DFT results

amorphous InGaZnO4 of low density (5.24 g/cm³), O atom (bonded to 1 In, 1 Ga and 1 Zn; 3.37 Å from the defect) at an O vacancy (charge +2; the missing O was bonded to 2 Ga and 1 Zn; nearest metals Zn at 1.7 Å, Ga at 2.6 Å, Ga at 2.8 Å, Ga at 3.6 Å and Ga at 3.7 Å); LAK on r²SCAN geometries (remark: such values missed their lab check; a learned potential made the glass; includes a lasting rearrangement of the glass); NQCC C_Q for ¹⁷O: 4.66 MHz